Calculated properties

hydrogenated amorphous silicon carbide (SiC:H) with 42% H (modelled as Si40C44H60), reaction Si-C + NH3 → Si-NH2 + H-C of one molecule with one Si-C bond, at one 1.88 Å bond picked as typical, with the attacked Si bonded to 4 C, and the leaving C to 2 H and 2 Si at angles of 107°, 108° and 111° to the bond by transition-state theory on r²SCAN+rVV10 (remark: not checked against measurements; the glass is a bond-switching model; no tunnelling or back reaction) → common logarithm of the preexponential factor A in s⁻¹ (T = 900 °C, zero-point contribution included) 10.9
borophosphosilicate glass with a 3:2:14 molar ratio of boron to phosphorus to silicon (model composition Si$_{28}$B$_6$P$_4$O$_{75}$), reaction Si-O + H2O → Si-OH + H-O of one molecule with one Si-O bond, at one 1.64 Å bond picked as typical, with the attacked Si bonded to 4 O, and the leaving O to 2 Si at an angle of 128° to the bond by transition-state theory on r²SCAN+rVV10 (remark: not checked against measurements; the glass is a bond-switching model; a higher saddle may lie on the way; no tunnelling or back reaction) → common logarithm of the preexponential factor A in s⁻¹ (T = 25 °C, zero-point contribution included) 12.8, log₁₀ of the elementary-step rate constant in s⁻¹ once the molecule has reached the bond, at 400 °C -0.4, lg r at 400 °C (reaction frequency r per bond in s⁻¹, gas uptake equilibrated at 1 bar) -4.1, common logarithm of the preexponential factor A in s⁻¹ (T = 400 °C, zero-point contribution included) 12.1, log₁₀ of the elementary-step rate constant in s⁻¹ once the molecule has reached the bond, at 900 °C 4.7, lg r at 900 °C (reaction frequency r per bond in s⁻¹, gas uptake equilibrated at 1 bar) -0.2
hydrogenated amorphous SiCN with 39 atomic percent hydrogen (simulated as Si$_{36}$N$_{22}$C$_{28}$H$_{54}$), reaction Si-CH3 + H2O → Si-OH + CH4 of one molecule with one Si-CH3 bond, at one 1.87 Å bond picked for a low transition state, with the attacked Si bonded to 2 N and 2 C, and the leaving C to 3 H and 1 Si at angles of 109°, 110° and 114° to the bond by transition-state theory on r²SCAN+rVV10 (remark: not checked against measurements; the glass is a bond-switching model; no tunnelling or back reaction) → common logarithm of the preexponential factor A in s⁻¹ (T = 900 °C, zero-point contribution included) 12.4
fluorosilicate glass (SiOF) with 7% F (modelled as Si36F8O68), reaction Si-O + H2 → Si-H + H-O of one molecule with one Si-O bond, at one 1.63 Å bond picked for a low product, with the attacked Si bonded to 4 O, and the leaving O to 2 Si at an angle of 123° to the bond by transition-state theory on r²SCAN+rVV10 (remark: not checked against measurements; the glass is a bond-switching model; no tunnelling or back reaction) → common logarithm of the preexponential factor A in s⁻¹ (T = 900 °C, zero-point contribution included) 11.4
amorphous SiO2 with one OH group to six Si (modelled as Si36O75H6), reaction Si-OH + HF → Si-F + H2O of one molecule with one Si-OH bond, at one 1.61 Å bond picked as typical, with the attacked Si bonded to 4 O, and the leaving O to 1 H and 1 Si at an angle of 119° to the bond by transition-state theory on r²SCAN+rVV10 (remark: not checked against measurements; the glass is a bond-switching model; a higher saddle may lie on the way; no tunnelling or back reaction) → common logarithm of the preexponential factor A in s⁻¹ (T = 25 °C, zero-point contribution included) 12.8, log₁₀ of the elementary-step rate constant in s⁻¹ once the molecule has reached the bond, at 400 °C 4.0, lg r at 400 °C (reaction frequency r per bond in s⁻¹, gas uptake equilibrated at 1 bar) 0.4, common logarithm of the preexponential factor A in s⁻¹ (T = 400 °C, zero-point contribution included) 12.1, log₁₀ of the elementary-step rate constant in s⁻¹ once the molecule has reached the bond, at 900 °C 7.2, lg r at 900 °C (reaction frequency r per bond in s⁻¹, gas uptake equilibrated at 1 bar) 2.5
amorphous Si$_{42}$C$_{10}$O$_{64}$ cell representing H-free SiOC with 9 at.% C, reaction Si-O + HF → Si-F + H-O of one molecule with one Si-O bond, at one 1.68 Å bond picked for a low product, with the attacked Si bonded to 3 O and 1 C, and the leaving O to 2 Si at an angle of 125° to the bond by transition-state theory on r²SCAN+rVV10 (remark: not checked against measurements; the glass is a bond-switching model; no tunnelling or back reaction) → common logarithm of the preexponential factor A in s⁻¹ (T = 25 °C, zero-point contribution included) 12.9, log₁₀ of the elementary-step rate constant in s⁻¹ once the molecule has reached the bond, at 400 °C 8.9, lg r at 400 °C (reaction frequency r per bond in s⁻¹, gas uptake equilibrated at 1 bar) 5.6, common logarithm of the preexponential factor A in s⁻¹ (T = 400 °C, zero-point contribution included) 12.3, log₁₀ of the elementary-step rate constant in s⁻¹ once the molecule has reached the bond, at 900 °C 10.1, lg r at 900 °C (reaction frequency r per bond in s⁻¹, gas uptake equilibrated at 1 bar) 5.7
a-Hf$_2$Si$_2$O$_5$N$_2$, reaction Hf-N + NH3 → Hf-NH2 + H-N of one molecule with one Hf-N bond, at one 2.01 Å bond picked for a low transition state and for a low product, with the attacked Hf bonded to 4 O and 2 N, and the leaving N to 2 Si and 1 Hf at angles of 121° and 138° to the bond by transition-state theory on r²SCAN+rVV10 (remark: not checked against measurements; a learned potential made the glass; other bonds change too; includes the molecule's move from another atom, where it may react more easily; rough, as the saddle's unstable mode wasn't resolved; the attacked bond doesn't fully break; a higher saddle may lie on the way; no tunnelling or back reaction) → common logarithm of the preexponential factor A in s⁻¹ (T = 25 °C, zero-point contribution included) 13.9, common logarithm of the preexponential factor A in s⁻¹ (T = 400 °C, zero-point contribution included) 13.1, common logarithm of the preexponential factor A in s⁻¹ (T = 900 °C, zero-point contribution included) 12.8
methylated silica glass (SiCOH) with three Si atoms for every two methyl groups (simulation cell Si$_{27}$C$_{18}$O$_{45}$H$_{54}$), reaction Si-CH3 + HF → Si-F + CH4 of one molecule with one Si-CH3 bond, at one 1.83 Å bond picked as typical, with the attacked Si bonded to 3 O and 1 C, and the leaving C to 3 H and 1 Si at angles of 108°, 111° and 113° to the bond by transition-state theory on r²SCAN+rVV10 (remark: not checked against measurements; the glass is a bond-switching model; no tunnelling or back reaction) → common logarithm of the preexponential factor A in s⁻¹ (T = 900 °C, zero-point contribution included) 12.3
a-SiO$_2$, reaction Si-O + HCl → Si-Cl + H-O of one molecule with one Si-O bond, at one 1.63 Å bond picked for a low transition state, with the attacked Si bonded to 4 O, and the leaving O to 2 Si at an angle of 122° to the bond by transition-state theory on r²SCAN+rVV10 (remark: not checked against measurements; a learned potential made the glass; the highest of 2 saddles; rough, as the saddle's unstable mode wasn't resolved; no tunnelling or back reaction) → common logarithm of the preexponential factor A in s⁻¹ (T = 25 °C, zero-point contribution included) 10.9, log₁₀ of the elementary-step rate constant in s⁻¹ once the molecule has reached the bond, at 400 °C 2.2, lg r at 400 °C (reaction frequency r per bond in s⁻¹, gas uptake equilibrated at 1 bar) -0.8, common logarithm of the preexponential factor A in s⁻¹ (T = 400 °C, zero-point contribution included) 11.1, log₁₀ of the elementary-step rate constant in s⁻¹ once the molecule has reached the bond, at 900 °C 6.0, lg r at 900 °C (reaction frequency r per bond in s⁻¹, gas uptake equilibrated at 1 bar) 1.9
amorphous SiOCN network in which 11% of the atoms are hydrogen (simulation cell Si$_{40}$O$_{40}$N$_{18}$C$_{10}$H$_{14}$), reaction Si-N + HCl → Si-Cl + H-N of one molecule with one Si-N bond, at one 1.69 Å bond picked for a low transition state, with the attacked Si bonded to 2 O and 2 N, and the leaving N to 1 H and 2 Si at angles of 117° and 135° to the bond by transition-state theory on r²SCAN+rVV10 (remark: not checked against measurements; the glass is a bond-switching model; the highest of 2 saddles; the attacked bond doesn't fully break; a higher saddle may lie on the way; no tunnelling or back reaction) → common logarithm of the preexponential factor A in s⁻¹ (T = 900 °C, zero-point contribution included) 11.2
a-GeO$_2$, reaction Ge-O + H2 → Ge-H + H-O of one molecule with one Ge-O bond, at one 1.74 Å bond picked as typical, with the attacked Ge bonded to 4 O, and the leaving O to 2 Ge at an angle of 126° to the bond by transition-state theory on r²SCAN+rVV10 (remark: not checked against measurements; a learned potential made the glass; reducing the cations instead may be far more favourable; no tunnelling or back reaction) → common logarithm of the preexponential factor A in s⁻¹ (T = 25 °C, zero-point contribution included) 11.3, log₁₀ of the elementary-step rate constant in s⁻¹ once the molecule has reached the bond, at 400 °C -5.0, lg r at 400 °C (reaction frequency r per bond in s⁻¹, gas uptake equilibrated at 1 bar) -9.2, common logarithm of the preexponential factor A in s⁻¹ (T = 400 °C, zero-point contribution included) 11.1, log₁₀ of the elementary-step rate constant in s⁻¹ once the molecule has reached the bond, at 900 °C 1.6, lg r at 900 °C (reaction frequency r per bond in s⁻¹, gas uptake equilibrated at 1 bar) -2.4
hydrogenated amorphous silicon nitride (a-SiN:H, 20 at.% H, Si$_{44}$N$_{62}$H$_{26}$ supercell), reaction Si-H + H2S → Si-SH + H2 of one molecule with one Si-H bond, at one 1.48 Å bond picked as typical, with the attacked Si bonded to 1 H and 3 N, and the leaving H to 1 Si by transition-state theory on r²SCAN+rVV10 (remark: not checked against measurements; the glass is a bond-switching model; no tunnelling or back reaction) → common logarithm of the preexponential factor A in s⁻¹ (T = 25 °C, zero-point contribution included) 14.3, log₁₀ of the elementary-step rate constant in s⁻¹ once the molecule has reached the bond, at 400 °C 3.7, lg r at 400 °C (reaction frequency r per bond in s⁻¹, gas uptake equilibrated at 1 bar) -10.0, common logarithm of the preexponential factor A in s⁻¹ (T = 400 °C, zero-point contribution included) 13.5, log₁₀ of the elementary-step rate constant in s⁻¹ once the molecule has reached the bond, at 900 °C 7.7, lg r at 900 °C (reaction frequency r per bond in s⁻¹, gas uptake equilibrated at 1 bar) -3.6
amorphous Si2N2O, reaction Si-N + H2 → Si-H + H-N of one molecule with one Si-N bond, at one 1.73 Å bond picked as typical, with the attacked Si bonded to 1 O and 3 N, and the leaving N to 3 Si at angles of 86° and 119° to the bond by transition-state theory on r²SCAN+rVV10 (remark: not checked against measurements; a learned potential made the glass; other bonds change too; the highest of 3 saddles; rough, as the saddle's unstable mode wasn't resolved; the attacked bond doesn't fully break; no tunnelling or back reaction) → common logarithm of the preexponential factor A in s⁻¹ (T = 25 °C, zero-point contribution included) 11.0, log₁₀ of the elementary-step rate constant in s⁻¹ once the molecule has reached the bond, at 400 °C -2.4, lg r at 400 °C (reaction frequency r per bond in s⁻¹, gas uptake equilibrated at 1 bar) -16.2, common logarithm of the preexponential factor A in s⁻¹ (T = 400 °C, zero-point contribution included) 11.7, log₁₀ of the elementary-step rate constant in s⁻¹ once the molecule has reached the bond, at 900 °C 3.7, lg r at 900 °C (reaction frequency r per bond in s⁻¹, gas uptake equilibrated at 1 bar) -6.7
OSG network (SiCOH) of composition Si$_{22}$C$_{22}$O$_{33}$H$_{66}$ with as many CH3 groups as silicon atoms, reaction Si-O + HCl → Si-Cl + H-O of one molecule with one Si-O bond, at one 1.63 Å bond picked as typical, with the attacked Si bonded to 3 O and 1 C, and the leaving O to 2 Si at an angle of 145° to the bond by transition-state theory on r²SCAN+rVV10 (remark: not checked against measurements; the glass is a bond-switching model; rough, as the saddle's unstable mode wasn't resolved; no tunnelling or back reaction) → common logarithm of the preexponential factor A in s⁻¹ (T = 25 °C, zero-point contribution included) 10.9, log₁₀ of the elementary-step rate constant in s⁻¹ once the molecule has reached the bond, at 400 °C -1.9, lg r at 400 °C (reaction frequency r per bond in s⁻¹, gas uptake equilibrated at 1 bar) -5.2, common logarithm of the preexponential factor A in s⁻¹ (T = 400 °C, zero-point contribution included) 11.4, log₁₀ of the elementary-step rate constant in s⁻¹ once the molecule has reached the bond, at 900 °C 3.9, lg r at 900 °C (reaction frequency r per bond in s⁻¹, gas uptake equilibrated at 1 bar) -0.7
Si$_{52}$N$_{56}$H$_{16}$ supercell representing Si-rich amorphous SiN:H with 13 at% H, reaction Si-H + HF → Si-F + H2 of one molecule with one Si-H bond, at one 1.48 Å bond picked as typical, with the attacked Si bonded to 1 H and 3 N, and the leaving H to 1 Si by transition-state theory on r²SCAN+rVV10 (remark: not checked against measurements; the glass is a bond-switching model; no tunnelling or back reaction) → common logarithm of the preexponential factor A in s⁻¹ (T = 25 °C, zero-point contribution included) 13.9, log₁₀ of the elementary-step rate constant in s⁻¹ once the molecule has reached the bond, at 400 °C 0.7, lg r at 400 °C (reaction frequency r per bond in s⁻¹, gas uptake equilibrated at 1 bar) -2.7, common logarithm of the preexponential factor A in s⁻¹ (T = 400 °C, zero-point contribution included) 12.9, log₁₀ of the elementary-step rate constant in s⁻¹ once the molecule has reached the bond, at 900 °C 5.6, lg r at 900 °C (reaction frequency r per bond in s⁻¹, gas uptake equilibrated at 1 bar) 1.0
organosilicate glass (SiCOH) with 25% of its bridges as Si-CH$_2$-Si (Si$_{32}$C$_{16}$O$_{48}$H$_{32}$ model), reaction Si-C + HF → Si-F + H-C of one molecule with one Si-C bond, at one 1.86 Å bond picked for a low transition state, with the attacked Si bonded to 2 O and 2 C, and the leaving C to 2 H and 2 Si at angles of 105°, 106° and 126° to the bond by transition-state theory on r²SCAN+rVV10 (remark: not checked against measurements; the glass is a bond-switching model; no tunnelling or back reaction) → common logarithm of the preexponential factor A in s⁻¹ (T = 900 °C, zero-point contribution included) 12.7